Simulation summary

PET-MAD-S 1.6 (machine-learned potential) run on SnGeSSe (R3m), neutral missing tin atom (VSn), 28-atom cell, chemical potentials of the pure elements finished: formation energy E_f = 0.5 eV